InLa₅ (Cmmm) was studied in r2SCAN, where its La 5d partial density of states at the Fermi level per eV per La atom equals 1.02, its La 4f partial density of states at the Fermi level per eV per La atom equals 0.12, its In 5s partial density of states at the Fermi level per eV per In atom equals 0.022 and its In 5p partial density of states at the Fermi level per eV per In atom equals 0.39.
Mg₆Se₅S (C2/m) was studied in r2SCAN + spin-orbit coupling, where its valence-band spin-orbit splitting ΔSO equals 0.37 eV, its spin-splitting energy ΔE (VB) equals 0.00 meV, its spin-splitting coefficient αVB equals 0.00 eV Å, its energy separation of the spin-split conduction bands equals 0.00 meV and its spin-splitting coefficient α for conduction electrons equals 0.00 eV Å.
SnLiCsBr₆ (P312) was studied in r2SCAN+rVV10, where its calculated spin-orbit-corrected direct band-gap energy equals 2.35 eV.
Within r2SCAN, Cu₂CaP₂ (P4/nmm) is found to have a reflectance at 450 nm of 36 %, a reflectance at 550 nm of 31 %, a reflectance at 633 nm of 35 % and a reflectance at 650 nm of 39 %.
Within r2SCAN, Au₃Ba₂Si (Pmm2) is found to have a volume per atom of 28 Å³ per atom.
Within r2SCAN + spin-orbit coupling, FePd9Sb2 (P4/mmm) is found to have a magnetocrystalline anisotropy constant of -0.16 MJ/m³, an E_MAE of -0.18 meV per magnetic atom and a spin magnetization of 0.28 T.
zincblende CoO (F4̄3m) was studied in r2SCAN+U, where its elastic constant C11 equals 165 GPa, its elastic constant C12 equals 133 GPa and its elastic constant C44 equals 63.0 GPa.
Within r2SCAN, MoMnRhSi (F-43m) is found to have an optical absorption per unit volume of a small spherical particle in water between 400 and 700 nm of 7.6 μm²/μm³ and an optical absorption per unit volume of a small spherical particle in water between 700 and 1350 nm of 2.1 μm²/μm³.
SnS (Fddd) was studied in r2SCAN+rVV10, where its ΔHf equals -0.5 eV per atom. When SnS (Pnma) is measured, the formation enthalpy is -100 kJ/mol, or -0.5182 eV/atom (298 K).
La4Rh2I (R-3m) was studied in r2SCAN+rVV10, where its average Bader volume per La atom equals 29.5 Å³, its average Bader volume per Rh atom equals 32.0 Å³ and its average Bader volume per I atom equals 43.4 Å³.
Within r2SCAN, Zn₂Au₅Ag (Immm) is found to have an ε″ (interband, 3 eV) of 6.6 and an ε″ (interband, 5 eV) of 4.5.
ZnIrB (P2₁/m) was studied in r2SCAN, where its ΔHf equals -0.3 eV per atom.
LiCs₂GeBr₅ (Cmc2₁) was studied in r2SCAN+rVV10, where its size of the Ge NMR quadrupolar coupling CQ equals 29.2 MHz and its highest pure quadrupole resonance frequency of germanium equals 4.84 MHz.
V₂MnMgO₆ (C2/c) was studied in r2SCAN+U, where its average on-site plus induced spin moment μs per Mn equals 5 Bohr magnetons and its average on-site plus induced spin moment μs per V equals 1 Bohr magnetons.
ZnIrNb₂ (Pmmm) was studied in r2SCAN, where its ħω_p equals 5.71 eV, its Fermi-surface rms average of vF equals 5.93 ×10⁵ m/s, its product of resistivity and mean free path equals 9.67 ×10⁻¹⁶ Ω m², its ωp,min equals 5.48 eV, its highest plasma frequency ωp in any direction equals 5.86 eV and its best-axis ρλ equals 9.02 ×10⁻¹⁶ Ω m².
Ta5Mn4Rh (P4/mmm) was studied in r2SCAN, where its average interband ε₂ between 800 and 2500 nm equals 34.
In₅Mg₂Sc (I4/mmm) was studied in r2SCAN, where its wavelength at the reflectance minimum equals 430 nm and its reflectivity at the dip equals 71 %.
In₂Rh₄MgSc (P4/mmm) was studied in r2SCAN, where its elastic constant C11 equals 270 GPa, its elastic constant C12 equals 91.4 GPa, its elastic constant C13 equals 116 GPa, its elastic constant C33 equals 245 GPa, its elastic constant C44 equals 88.0 GPa and its elastic constant C66 equals 68.9 GPa.
CrFeRbF₆ (C2) was studied in r2SCAN+U, where its energy spacing ΔE between the α- and β-spin valence-band tops equals 1.44 eV.
C15H21NO2 (P-1) was studied in r2SCAN+rVV10, where its H–O nearest-neighbor distance equals 0.99 angstrom, its H–N nearest-neighbor distance equals 1.01 angstrom, its C–H nearest-neighbor distance equals 1.08 angstrom, its C–O nearest-neighbor distance equals 1.24 angstrom and its nearest-neighbour spacing d(C–C) equals 1.39 angstrom.
Ga₅Cu₃Sr₂ (Ibam) was studied in r2SCAN, where its Re(ε) at 633 nm equals -13 and its optical dielectric constant (imaginary part, 633 nm) equals 17.
Within r2SCAN, Ga₅Pd₃Sr₂ (Ibam) is found to have a ħω_p of 3.35 eV, a Fermi-surface rms average of vF of 4.77 ×10⁵ m/s, a product of resistivity and mean free path of 22.4 ×10⁻¹⁶ Ω m², an ωp,min of 2.77 eV, a highest plasma frequency ωp in any direction of 3.99 eV and a best-axis ρλ of 16.3 ×10⁻¹⁶ Ω m².
Within r2SCAN, Rh₂Sc₃Y (Pmc2₁) is found to have an EFG tensor eigenvalue Vzz for Y of -2.01 ×10²¹ V/m² and an Y-site field-gradient asymmetry parameter of 0.76.
Within r2SCAN+rVV10, Ga₂Ba₂As₂P (C2/m) is found to have an EFG tensor eigenvalue Vzz for Ba of 9.92 ×10²¹ V/m², a Ba-site field-gradient asymmetry parameter of 0.61, a size of the Ba NMR quadrupolar coupling CQ of 56.6 MHz, a highest pure quadrupole resonance frequency of barium of 30.0 MHz, an EFG tensor eigenvalue Vzz for Ga of -2.42 ×10²¹ V/m² and a Ga-site field-gradient asymmetry parameter of 0.00.